Simulation summary

| Crystal | Symmetry | Case | Theory | Remark | Result |
|---|---|---|---|---|---|
| SrAgTeI | #166 | - | r2SCAN+rVV10 | - | layer height h from lowest to highest nucleus 11.35 angstrom; layer strain upon isolation from the bulk 0.0 %; basal spacing of the crystal 14.68 angstrom; min. interlayer contact length 4.31 angstrom |
| HfZrO4 | Pc | interstitial O next to interstitial O, an ordered alloy | r2SCAN | the host may rearrange around O_i–O_i(+4); O_i–O_i(+4) may not be converged | metastable transition level ε(4+/3+) measured from the VBM 0.12 eV |